First-principles data

At the mBJ level, Ag3PSe3 [R3c] shows a calculated band gap of 1.36 eV.